{"compound": "tetragonal CuCd2GaTe4", "space_group": "I-4", "method": "DFT-r2SCAN", "density [g/cm3]": 5.81, "energy relative to competing phases [meV atom⁻¹]": 13, "cohesive energy E_c [eV atom⁻¹]": 2.69}
{"compound": "orthorhombic ScB3O6", "space_group": "Ibam", "method": "derived from r²SCAN and from diffusion Monte Carlo on cohesion (with LDA's fixed nodes)", "E_coh/V (DMC) [eV/Å³]": 0.759}